Computed values

| Compound | Symmetry | System | experimental value | Functional | Remark | IP [eV] |
|---|---|---|---|---|---|---|
| Ca2VN3(001) surface | C2/c, #15 | 5.7 Å thick | - | PBE | - | 4.31 |
| B3 AlSb(110) surface | - | 4.4 Å thick | ionisation energy 5.22 eV (single crystal, (110) face, 2e+17 carriers per cm³, 300 K, p-type, photoemission threshold) | HSE06@PBE | - | 5.47 |
| AlTaO4(001) surface | C2/m, #12 | 12.3 Å thick | - | LDA | - | 7.24 |
| SC16 GaAs | Pa-3 | (001) surface, 7.1 Å film | GaAs (F-43m): ionisation energy 5.4 eV ((001) face, c(2x8) reconstruction, corrected value, ultraviolet photoemission) | PBE | - | 5.23 |
| 3R-MoSe2 | - | two-dimensional (2D) nanosheet, 1 ML | - | PBE+D3(BJ) | - | 5.28 |
| wurtzite CuCl(10-10) surface | - | 9.9 Å thick | - | PBE | - | 5.44 |
| AlScGaN3(110) surface | I4mm, #107 | 6.5 Å thick | - | PBEsol | - | 4.21 |
| NaBiSSe | R3m | (11-20) surface, 6.1 Å film | - | AM05 | - | 4.41 |
| WSeTe | P63mc, #186 | two-dimensional (2D) nanosheet, 2-layer | - | LDA | doubtful | 5.30 |
| YNbO4 | P2/c | (001) surface, 7.9 Å film | - | LDA | - | 7.33 |
| BiInSe2Te | R3m, #160 | two-dimensional (2D) nanosheet, 2-layer | - | PBE+D3(BJ) | doubtful | 5.44 |
| trigonal SbI3 | - | two-dimensional (2D) nanosheet, 2-layer | - | r²SCAN+D3(BJ) | - | 6.24 |
| Bi3SbSeTe5 | Cm | sheet, 3 layers | - | r²SCAN+D3(BJ) | doubtful | 4.70 |
| InGaAlAs3(11-20) surface | P3m1, #156 | 8.2 Å thick | - | LDA | - | 5.28 |
| In3Se2S | Cm, #8 | two-dimensional (2D) nanosheet, 1 ML | - | PBEsol+D3 | - | 6.19 |
| WMo2S6 | Cm, #8 | two-dimensional (2D) nanosheet, 2-layer | - | vdW-DF-cx | doubtful | 5.51 |
| alpha-quartz SiO2(0001) surface | P3221, #154 | 5.5 Å thick | SiO2 (amorphous): ionisation energy 9.4 eV | PBEsol | - | 8.27 |
| InGaSSe | R3m, #160 | two-dimensional (2D) nanosheet, 2-layer | - | optB86b-vdW | - | 5.96 |
| AlGa7Te4Se4 | - | two-dimensional (2D) nanosheet | - | PBE0@PBE | doubtful | 5.78 |
| Zn2STe | P3m1 | (11-20) surface, 8.1 Å film | - | rSCAN | - | 5.76 |
| CdBiO2Cl | P21/m, #11 | two-dimensional (2D) nanosheet, 1 ML | - | PBE0@PBE | - | 8.18 |
| GeCrTe3 | - | Al substitutional on Cr (AlCr) in a sheet, doped with 25% aluminum | - | PBEsol | - | 5.01 |
| ZrGeO4 | I41/a | (001) surface, 10.5 Å film | - | LDA | - | 7.86 |
| wurtzite InN(11-20) surface | - | 3.5 Å thick | - | PBEsol | - | 5.54 |
| In3AlGa2Se6 | - | two-dimensional (2D) nanosheet | - | HSE06@PBE | doubtful | 6.52 |
| 1T-PtSSe | - | two-dimensional (2D) nanosheet, 1 ML | - | LDA | doubtful | 6.63 |
| LaBiOSe2(100) surface | P4/nmm, #129 | 8.2 Å thick | - | HSE06@PBE | - | 5.56 |
| GaAlNAs(11-20) surface | P3m1, #156 | 7.1 Å thick | - | PBEsol | - | 5.00 |
| Cs2SnBrCl5(100) surface | I4mm, #107 | 7.4 Å thick | - | PBEsol | - | 7.01 |
| Ge5Si(010) surface | Imm2, #44 | H-terminated 12.1 Å slab | - | PBE | - | 4.43 |
| ε-InSe | - | two-dimensional (2D) nanosheet, 3-layer | - | HSE06@PBE | - | 5.81 |
| corundum-type In2O3 | R-3c | (0001) surface, 9.7 Å film | In2O3 (Ia-3): ionisation energy 8.15 eV | LAK | - | 6.61 |